Calculated properties

| crystal | symmetry | case | theory | computed band gap [eV] |
|---|---|---|---|---|
| ordered AlAs$_{0.25}$P$_{0.75}$ | P-43m | - | PBEsol | 1.2 |
| VSSe | - | sheet | HSE06 | 1.0 |